Computed values

Sr2MgZn (P4/mmm), (110)-oriented surface, 5.5 Å film
functional: DFT-HSE06
remark: doubtful
DOS near EF (about ±0.2 eV): 0.714 states/eV per atom

CaAuZn3 (Cmcm), (110)-oriented surface, 10.2 Å film
functional: vdW-DF3-opt2
DOS near EF (about ±0.2 eV): 0.477 states/eV per atom

Mg2Zr2Zn, (001) film, about 10 Å thick (on the ordered crystal's own axes)
functional: DFT-PBEsol
DOS near EF (about ±0.2 eV): 0.754 states/eV per atom

Mg3Y3Ir2Au (P-62m)
functional: r2SCAN-L
DOS near EF (about ±0.2 eV): 0.639 states/eV per atom

LaRhSn2 (Cmcm)
functional: DFT (LDA)
DOS near EF (about ±0.2 eV): 0.496 states/eV per atom

Mg3YZn3 (P63/m), (0001)-oriented surface, 9.1 Å film
functional: DFT-HSE06
remark: doubtful
DOS near EF (about ±0.2 eV): 0.538 states/eV per atom

CdSnAsSb (R3m), (11-20)-oriented surface, 6.7 Å film
functional: MS-PBEl
DOS near EF (about ±0.2 eV): 0.320 states/eV per atom

LaPdNiGe2 (P4/nmm), (100)-oriented surface, 4.2 Å film
functional: SOGGA
DOS near EF (about ±0.2 eV): 0.774 states/eV per atom

LaRhGa (P-62m)
functional: DFT-PBEsol
DOS near EF (about ±0.2 eV): 0.841 states/eV per atom

Ag3O4, (010) slab, about 9 Å thick
functional: DFT-r2SCAN
DOS near EF (about ±0.2 eV): 0.584 states/eV per atom

Ba6CaMg, (100) slab, about 10 Å thick ({110} on the underlying tetragonal axes), with Eu for the outermost Ca
functional: DFT-r2SCAN
remark: doubtful: the cell isn't fully relaxed
DOS near EF (about ±0.2 eV): 0.995 states/eV per atom
spin polarization P close to the Fermi level: 3.68 %
maximum atom-resolved spin moment: 7.474 μ_B

HfMoN (P4/nmm), (101) surface, 8.8 Å film
functional: DFT (LDA)
DOS near EF (about ±0.2 eV): 0.669 states/eV per atom

Sc5Al3 (I4/mmm), (100)-oriented surface, 10.9 Å film
functional: DFT-r2SCAN
DOS near EF (about ±0.2 eV): 1.089 states/eV per atom

Ti2Ta2Ru3Cu (R3m), (11-20)-oriented surface, 10.9 Å film
functional: vdW-DF2
DOS near EF (about ±0.2 eV): 0.650 states/eV per atom

Ti3WNi2 (P4/mmm), (101)-oriented surface, 11.7 Å film
functional: DFT (LDA)
DOS near EF (about ±0.2 eV): 1.253 states/eV per atom

MgPt2Si2 (C2/m)
functional: r2SCAN+SOC
DOS near EF (about ±0.2 eV): 0.267 states/eV per atom

ScPtIn2 (Cmcm), (001)-oriented surface, 11.4 Å film
functional: DFT-PBEsol
DOS near EF (about ±0.2 eV): 0.587 states/eV per atom

La4SbSe2S (Imma), (110)-oriented surface, 6.1 Å film
functional: DFT (LDA)
DOS near EF (about ±0.2 eV): 0.441 states/eV per atom

SrCuRhSb2 (P4/nmm), (100) surface, 9.1 Å film
functional: DFT-PBEsol
DOS near EF (about ±0.2 eV): 0.488 states/eV per atom

RhNi3 (P63/mmc), (0001)-oriented surface, 4.1 Å film
functional: DFT-PBEsol
DOS near EF (about ±0.2 eV): 1.623 states/eV per atom
spin polarization P close to the Fermi level: -62.58 %
maximum atom-resolved spin moment: 0.914 μ_B

Y2PTe (P63/mmc), (11-20) surface, 4.1 Å film
functional: r2SCAN+SOC
DOS near EF (about ±0.2 eV): 0.516 states/eV per atom

UOS (P4/nmm), (100)-oriented surface, 3.7 Å film
functional: DFT-r2SCAN
remark: doubtful
DOS near EF (about ±0.2 eV): 0.454 states/eV per atom
spin polarization P close to the Fermi level: 100 %

Co3PtNi2 (C2/m), (100)-oriented surface, 11.4 Å film
functional: DFT-HSE06
DOS near EF (about ±0.2 eV): 0.283 states/eV per atom
spin polarization P close to the Fermi level: -21.37 %
maximum atom-resolved spin moment: 2.322 μ_B

La3In2, (010) film, about 7 Å thick, with Ga for the outermost In
functional: v2-sregTM
DOS near EF (about ±0.2 eV): 1.169 states/eV per atom

Ba6IrPt (R-3)
functional: vdW-DF-cx
DOS near EF (about ±0.2 eV): 0.950 states/eV per atom

Mo4C3 (R3m), (11-20)-oriented surface, 7.5 Å film
functional: DFT (LDA)
DOS near EF (about ±0.2 eV): 0.587 states/eV per atom

Y4AuAl3 (P4/mmm)
functional: DFT-HSE06
DOS near EF (about ±0.2 eV): 0.481 states/eV per atom

Ti5WGe2Si2 (Cmmm), (010)-oriented surface, 6.5 Å film
functional: DFT-PBEsol
DOS near EF (about ±0.2 eV): 0.812 states/eV per atom

Ti3SiC, (001) slab, about 12 Å thick (on the ordered crystal's own axes), with Nb for the outermost Ti
functional: DFT-r2SCAN
DOS near EF (about ±0.2 eV): 0.589 states/eV per atom

RuCoCu2Al5 (Imm2), (010)-oriented surface, 6.2 Å film
functional: DFT-PBEsol
DOS near EF (about ±0.2 eV): 0.617 states/eV per atom
spin polarization P close to the Fermi level: 1.24 %
maximum atom-resolved spin moment: 0.389 μ_B

LaYAg2 (P4/mmm)
functional: SCAN+rVV10
DOS near EF (about ±0.2 eV): 0.711 states/eV per atom
average electron speed at the Fermi level: 4.719 10⁵ m/s

MgTi2Nb (P4/mmm), (110)-oriented surface, 11.7 Å film
functional: DFT-PBEsol
DOS near EF (about ±0.2 eV): 1.330 states/eV per atom